| formula | space group | functional | result |
|---|---|---|---|
| Ca2Pt2Ge | No. 43 | DFT-r2SCAN | states at the Fermi level per eV per atom of its element (Ca 3d) 0.23; states at the Fermi level per eV per atom of its element (Pt 5d) 0.15; states at the Fermi level per eV per atom of its element (Ge 4s) 0.042; states at the Fermi level per eV per atom of its element (Ge 4p) 0.39 |
| Mg3Ir | No. 194 | DFT-r2SCAN | states at the Fermi level per eV per atom of its element (Ir 5d) 0.30 |
| SnBiAs2 | No. 160 | r²SCAN+rVV10 | states at the Fermi level per eV per atom of its element (Sn 5s) 0.22; states at the Fermi level per eV per atom of its element (Sn 5p) 0.34; states at the Fermi level per eV per atom of its element (Bi 6s) 0.064; states at the Fermi level per eV per atom of its element (Bi 6p) 0.40; states at the Fermi level per eV per atom of its element (As 4s) 0.044; states at the Fermi level per eV per atom of its element (As 4p) 0.44 |
| LaPtAuIn | No. 216 | DFT-r2SCAN | states at the Fermi level per eV per atom of its element (La 5d) 0.76; states at the Fermi level per eV per atom of its element (La 4f) 0.075; states at the Fermi level per eV per atom of its element (Pt 5d) 0.30; states at the Fermi level per eV per atom of its element (Au 5d) 0.10; states at the Fermi level per eV per atom of its element (In 5s) 0.043; states at the Fermi level per eV per atom of its element (In 5p) 0.83 |
| Hf3RuCu2 | No. 123 | DFT-r2SCAN | states at the Fermi level per eV per atom of its element (Hf 5d) 0.80; states at the Fermi level per eV per atom of its element (Ru 4d) 0.24; states at the Fermi level per eV per atom of its element (Cu 3d) 0.16 |
| Bi3As | R3m | r²SCAN+rVV10 | states at the Fermi level per eV per atom of its element (Bi 6s) 0.011; states at the Fermi level per eV per atom of its element (Bi 6p) 0.072; states at the Fermi level per eV per atom of its element (As 4s) 0.011; states at the Fermi level per eV per atom of its element (As 4p) 0.10 |
| LaSn2Sb | P4/mmm | r²SCAN+rVV10 | states at the Fermi level per eV per atom of its element (La 5d) 0.45; states at the Fermi level per eV per atom of its element (La 4f) 0.22; states at the Fermi level per eV per atom of its element (Sn 5s) 0.068; states at the Fermi level per eV per atom of its element (Sn 5p) 0.51; states at the Fermi level per eV per atom of its element (Sb 5s) 0.064; states at the Fermi level per eV per atom of its element (Sb 5p) 0.38 |
| Hf8C4N3 | No. 12 | DFT-r2SCAN | states at the Fermi level per eV per atom of its element (Hf 5d) 0.30; states at the Fermi level per eV per atom of its element (C 2p) 0.095; states at the Fermi level per eV per atom of its element (N 2p) 0.082 |
| PtCu7 | No. 225 | DFT-r2SCAN | states at the Fermi level per eV per atom of its element (Pt 5d) 0.21; states at the Fermi level per eV per atom of its element (Cu 3d) 0.089 |
| SrY3Fe4O12 | No. 6 | r²SCAN+U | states at the Fermi level per eV per atom of its element (Sr 4d) 0.009; states at the Fermi level per eV per atom of its element (Y 4d) 0.013; states at the Fermi level per eV per atom of its element (Fe 3d) 0.19; states at the Fermi level per eV per atom of its element (O 2p) 0.16 |
| Sr6PdAu5 | Cmmm | DFT-r2SCAN | states at the Fermi level per eV per atom of its element (Sr 4d) 0.81; states at the Fermi level per eV per atom of its element (Pd 4d) 0.11; states at the Fermi level per eV per atom of its element (Au 5d) 0.044 |
| Sr3Pd7Au2 | No. 166 | DFT-r2SCAN | states at the Fermi level per eV per atom of its element (Sr 4d) 0.15; states at the Fermi level per eV per atom of its element (Pd 4d) 0.46; states at the Fermi level per eV per atom of its element (Au 5d) 0.071 |